According to M06-SX, Cd6S5Te (R3) (at 3 GPa) has a calculated VBM–CBM gap of 2.07 eV.
At the DFT (PBEsol) level, IrCo2 (P-3m1) (+2.4% biaxial strain in the (0001) plane, other dimensions held) shows a calculated VBM–CBM gap of 0.00 eV.
At the HSE06 hybrid DFT level, Cs2GeF2Br2Cl2 (Fmmm) shows a calculated VBM–CBM gap of 4.03 eV.
According to DFT (PBEsol), TaIr (Pmma) has a calculated VBM–CBM gap of 0.00 eV.
According to HSE06+D3(BJ), SnHfS2Se2 (C2/m) has a calculated VBM–CBM gap of 0.47 eV.
At the HSE06 hybrid DFT level, LaYO3 (R-3) (61% unlike-species pairs, R-3 ordering) (remark: doubtful: a label or description may not fit the structure that was computed) shows a calculated VBM–CBM gap of 5.55 eV.
According to HSE06@PBE, ordered Cs0.75Rb0.25Br (Im-3m) (at the lattice parameters of Cs3RbCl4) has a calculated VBM–CBM gap of 5.77 eV.
According to DFT (PBEsol), NaSrZrBiO6 (F-43m) has a calculated VBM–CBM gap of 1.62 eV.
According to r2SCAN meta-GGA, VB (Pnma) (at the lattice parameters of MnB) has a calculated VBM–CBM gap of 0.00 eV. In the lab, unstrained VB (Cmcm) shows a band gap of 0 eV (metallic, no gap).
According to HSE06 hybrid DFT, CsMg3CdSb3 (Pmm2) has a calculated VBM–CBM gap of 1.20 eV.
At the HSE06 hybrid DFT level, Ca3Ga3Si2SbO14 (P321) (+3% biaxial strain in the (0001) plane) shows a calculated VBM–CBM gap of 5.16 eV.
At the r2SCAN meta-GGA level, Ba3Zr2O7 (Immm) (at the lattice parameters of Ba3Ti2O7) shows a calculated VBM–CBM gap of 3.96 eV.